{"compound": "bare (111)-oriented copper surface", "system": "ordered monolayer of the phosphonic acid C11H23O3P (R-PO(OH)2 → RPO3H* + ½ H2, R = undec-10-enyl)", "method": "r2SCAN+rVV10 on rev-vdW-DF2 geometries", "remark": "this kind of calculation missed its lab check", "packing density with the lowest energy per molecule (out of 3.64, 4.55 and 5.21) [molecules/nm²]": 3.64}